DFT results

amorphous InGaZnO$_4$ cooled from the melt at 3 K/ps, Ga atom (bonded to 4 O; 1.91 Å from the defect) at an O vacancy (charge +2; the missing O was bonded to 1 In, 1 Ga and 2 Zn; nearest metals Ga at 1.9 Å, In at 2.1 Å, Zn at 2.5 Å, Zn at 2.5 Å and In at 3.7 Å) by r2SCAN (remark: not checked against measurements; a learned potential made the glass; without the cell's charged background, about 0.2 eV higher per unit of positive charge; with the core hole its sign may differ) → initial-state Ga 1s core-level binding energy shift relative to the Ga average in the defect-free film 0.33 eV, initial-state contribution to the Ga 1s binding energy shift, referenced to the same atom with no defect present 0.36 eV